Q: What does r²SCAN give for CuScSi (space group P-62m)?
A: The Bader partial charge averaged over Sc sites is 1.54 e, the Bader partial charge averaged over Cu sites is -0.38 e and the Bader partial charge averaged over Si sites is -1.16 e.

Task: estimate the r2SCAN with spin–orbit coupling result for Ba6Bi3As (space group P21/c).
Answer: magnitude of the valence-band spin splitting 0.00 meV, valence-band linear Rashba/Dresselhaus spin-splitting coefficient 0.00 eV Å, conduction band spin-splitting energy 0.00 meV and linear spin-splitting coefficient of the conduction band 0.00 eV Å

Task: estimate the r2SCAN+U result for Co2Fe3O24P6Ti (space group R3).
Answer: ΔE_hull 39 meV/atom and calculated density 3.49 g cm⁻³

Q: What does r2SCAN+rVV10 shifted to the HSE06 gap give for AgK2PaSe4 (space group P2/m)?
A: The RI (long-wavelength limit) is 2.51, the high-frequency relative permittivity is 6.28, the real part of the complex refractive index at 589 nm is 2.91, the optical anisotropy Δn in the long-wavelength limit is 0.402, the birefringence value (Δn) at λ = 589 nm is 1.034 and the direct optical absorption onset E_onset at 1 μm⁻¹ is 1.72 eV.